Computed values

Compound & Case & Theory & Remark & Result \\
\hline
amorphous InGaZnO4 generated with a cooling rate of 3 K/ps & Zn atom (neighbours O at 1.99, 2.01 and 2.01 Å; H at 1.65 Å; nearest metal Zn at 2.80 Å; 1.65 Å from the defect) at interstitial H (charge -1; as H on metal; nearest metals Zn at 1.7 Å, In at 2.0 Å, Ga at 2.4 Å, Zn at 3.0 Å and Ga at 3.1 Å) & HSE06 on r2SCAN geometries & such values missed their lab check; a learned potential made the glass; usually not the lowest form at this charge & ⁶⁷Zn NQCC (C_Q) 8.8 MHz; electric-field-gradient (EFG) asymmetry η 0.53 \\
amorphous In-Ga-Zn oxide (In:Ga:Zn = 1:1:2) & Zn atom (bonded to 4 O; 3.63 Å from the defect) at an O vacancy holding one H (charge +1; as H on metal; the missing O was bonded to 1 In, 1 Ga and 2 Zn; nearest metals Zn at 1.9 Å, Ga at 1.9 Å, In at 2.2 Å, Zn at 2.4 Å and In at 3.4 Å) & DFT-r2SCAN & such values missed their lab check; a learned potential made the glass & ⁶⁷Zn NQCC (C_Q) 15.5 MHz; electric-field-gradient (EFG) asymmetry η 0.87 \\
a-In-Zn-O (cation ratio In:Zn = 1:5) & Zn atom (bonded to 4 O at 1.88 to 2.12 Å), no defects, quench #1 & r2SCAN with semicore states & such values missed their lab check; a learned potential made the glass & ⁶⁷Zn NQCC (C_Q) 31.4 MHz \\
a-In-Zn-O (cation ratio In:Zn = 1:1) & Zn atom (bonded to 5 O; 2.77 Å from the defect) at an O vacancy (charge +2; the missing O was bonded to 3 In and 1 Zn; nearest metals Zn at 2.1 Å, In at 2.4 Å, In at 2.6 Å, In at 2.7 Å and Zn at 2.8 Å) & LAK on r2SCAN geometries & such values missed their lab check; a learned potential made the glass & ⁶⁷Zn NQCC (C_Q) -15.5 MHz \\
In-Ga-Zn oxide (amorphous, 1:2:1 metal atomic ratio) & Zn atom (bonded to 5 O at 2.00 to 2.24 Å), no defects, quench #4 & r2SCAN with semicore states & such values missed their lab check; a learned potential made the glass & ⁶⁷Zn NQCC (C_Q) 22.7 MHz \\
In-Ga-Zn oxide (amorphous, 5:1:6 metal atomic ratio) & Zn atom (bonded to 4 O; 3.84 Å from the defect) at an O vacancy holding two H (charge 0; as two H on metals; the missing O was bonded to 2 In and 1 Ga; nearest metals Ga at 1.8 Å, In at 2.1 Å, Zn at 3.0 Å, In at 3.2 Å and Zn at 3.4 Å) & DFT-r2SCAN & such values missed their lab check; a learned potential made the glass; includes a lasting rearrangement of the glass; the sign means little, as η is near 1 & ⁶⁷Zn NQCC (C_Q) 13.9 MHz; electric-field-gradient (EFG) asymmetry η 0.90 \\
a-Ga-Zn-O (cation ratio Ga:Zn = 1:5) & Zn atom (bonded to 4 O; 3.53 Å from the defect) at an O vacancy holding two H (charge 0; as two H on metals; the missing O was bonded to 2 Ga and 1 Zn; nearest metals Ga at 1.7 Å, Zn at 1.9 Å, Ga at 2.9 Å, Zn at 3.4 Å and Zn at 3.6 Å) & LAK on r2SCAN geometries & such values missed their lab check; a learned potential made the glass; includes a lasting rearrangement of the glass & ⁶⁷Zn NQCC (C_Q) -29.4 MHz \\
a-In-Zn-O (cation ratio In:Zn = 1:3) & Zn atom (bonded to 4 O; to 5 O without the defect; 3.43 Å from the defect) at interstitial H (charge -1; as H on metal; nearest metals In at 2.0 Å, In at 2.1 Å, Zn at 2.4 Å, Zn at 2.6 Å and Zn at 2.7 Å) & LAK on r2SCAN geometries & such values missed their lab check; a learned potential made the glass; usually not the lowest form at this charge & ⁶⁷Zn NQCC (C_Q) -11.3 MHz \\
In-Ga-Zn oxide (amorphous, 3:1:2 metal atomic ratio) & Zn atom (bonded to 4 O; 3.03 Å from the defect) at an O vacancy (charge +2; the missing O was bonded to 1 In, 1 Ga and 2 Zn; nearest metals Ga at 1.9 Å, In at 2.4 Å, Zn at 2.4 Å, Zn at 2.9 Å and Zn at 3.0 Å) & HSE06 on r2SCAN geometries & such values missed their lab check; a learned potential made the glass; includes a lasting rearrangement of the glass & ⁶⁷Zn NQCC (C_Q) 25.2 MHz \\
amorphous Ga-Zn oxide (Ga:Zn = 1:2) & Zn atom (bonded to 4 O; 2.36 Å from the defect) at an O vacancy (charge +2; the missing O was bonded to 4 Zn; nearest metals Zn at 2.1 Å, Zn at 2.4 Å, Zn at 2.5 Å, Zn at 2.9 Å and Ga at 3.0 Å) & HSE06 on r2SCAN geometries & such values missed their lab check; a learned potential made the glass; includes a lasting rearrangement of the glass & ⁶⁷Zn NQCC (C_Q) 24.8 MHz \\
amorphous Ga-Zn oxide (Ga:Zn = 1:1) & Zn atom (bonded to 3 O; to 4 O without the defect; 2.84 Å from the defect) at interstitial H (charge -1; as a hydroxyl; nearest metals Ga at 2.5 Å, Ga at 2.5 Å, Zn at 2.5 Å, Zn at 2.6 Å and Zn at 2.8 Å) & DFT-r2SCAN & such values missed their lab check; a learned potential made the glass; metals trap two of the electrons, and in HSE06 such forms are almost never as stable as charge +1 & ⁶⁷Zn NQCC (C_Q) 33.7 MHz; electric-field-gradient (EFG) asymmetry η 0.65 \\
In-Ga-Zn oxide (amorphous, 1:1:4 metal atomic ratio) & Zn atom (bonded to 4 O; 2.33 Å from the defect) at interstitial H (charge -1; as a hydroxyl; nearest metals Zn at 2.2 Å, Zn at 2.3 Å, In at 2.5 Å, Zn at 2.7 Å and Zn at 2.9 Å) & DFT-r2SCAN & such values missed their lab check; a learned potential made the glass; metals trap two of the electrons, and in HSE06 such forms are almost never as stable as charge +1; includes a lasting rearrangement of the glass & ⁶⁷Zn NQCC (C_Q) 25.1 MHz; electric-field-gradient (EFG) asymmetry η 0.53 \\
amorphous In-Ga-Zn oxide (In:Ga:Zn = 1:3:6) & Zn atom (bonded to 4 O; 3.60 Å from the defect) at interstitial H (charge -1; as H on metal; nearest metals Zn at 1.6 Å, Ga at 2.4 Å, Zn at 2.8 Å, Zn at 2.9 Å and Zn at 3.0 Å) & DFT-r2SCAN & such values missed their lab check; a learned potential made the glass; usually not the lowest form at this charge & ⁶⁷Zn NQCC (C_Q) 21.0 MHz; electric-field-gradient (EFG) asymmetry η 0.82 \\
a-In-Zn-O (cation ratio In:Zn = 1:2) & Zn atom (bonded to 5 O; to 4 O without the defect; 2.77 Å from the defect) at interstitial H (charge -1; as H on metal; nearest metals Zn at 1.6 Å, In at 2.0 Å, Zn at 2.3 Å, Zn at 2.8 Å and In at 3.3 Å) & HSE06 on r2SCAN geometries & such values missed their lab check; a learned potential made the glass; usually not the lowest form at this charge & ⁶⁷Zn NQCC (C_Q) -24.4 MHz \\
In-Ga-Zn oxide (amorphous, 2:2:1 metal atomic ratio) & Zn atom (bonded to 6 O at 2.02 to 2.31 Å), no defects, quench #6 & LAK on r2SCAN geometries & such values missed their lab check; a learned potential made the glass; the sign means little, as η is near 1 & ⁶⁷Zn NQCC (C_Q) 15.9 MHz \\
In-Ga-Zn oxide (amorphous, 1:3:2 metal atomic ratio) & Zn atom (bonded to 4 O at 1.89 to 2.02 Å), no defects, quench #7 & HSE06 on r2SCAN geometries & such values missed their lab check; a learned potential made the glass & ⁶⁷Zn NQCC (C_Q) -21.9 MHz \\